HfZrO4 (No. 7), nearest-neighbor La_Hf–Ta_Hf pair, polar orthorhombic phase, Hf and Zr in alternate (001) planes, charge -1, spin 1/2, about C1 symmetry, nucleus: La with 8 O at 2.22 to 2.96 Å, part of the defect, 3.79 Å from the atom with the most spin
functional: r2SCAN on HSE06 geometries
remark: hardly checked against measurements for such a metal; the isotropic part lacks core polarization
isotropic ¹³⁹La hyperfine coupling a: -2.35 MHz
axial ¹³⁹La hyperfine coupling b (A∥ = a + 2b): 1.02 MHz

hexagonal La2O3 (P-3m1), Y on La's site next to Zr on La's site, charge 0, spin 1/2, about Cs symmetry, nucleus: La with 7 O at 2.39 to 2.79 Å, 3.5 Å from the atom with the most spin, mean of 2 alike
functional: DD-PBE0 on HSE06 geometries
remark: this charge is never the stable one; the isotropic part lacks core polarization
isotropic ¹³⁹La hyperfine coupling a: -3.75 MHz
axial ¹³⁹La hyperfine coupling b (A∥ = a + 2b): 3.91 MHz

monoclinic ZrO2 (P21/c), La on Zr's site next to a vacancy of O, charge 0, spin 1/2, on the O site with 3 Zr at a mean 2.09 Å, about C1 symmetry, nucleus: La with 7 O at 2.24 to 3.13 Å, part of the defect, 3.38 Å from the atom with the most spin
functional: r2SCAN on HSE06 geometries
remark: hardly checked against measurements for such a metal; the isotropic part lacks core polarization
isotropic ¹³⁹La hyperfine coupling a: 358 MHz
axial ¹³⁹La hyperfine coupling b (A∥ = a + 2b): 38.9 MHz

HfSiO4 (No. 141), nearest-neighbor F_O–La_Hf pair, charge -1, spin 1/2, about Cs symmetry, nucleus: La with 7 O at 2.31 to 2.46 Å and 1 F at 2.42 Å, part of the defect, 4.18 Å from the atom with the most spin
functional: DD-PBE0 on HSE06 geometries
remark: this charge is never the stable one; the isotropic part lacks core polarization
isotropic ¹³⁹La hyperfine coupling a: 0.18 MHz
axial ¹³⁹La hyperfine coupling b (A∥ = a + 2b): 0.05 MHz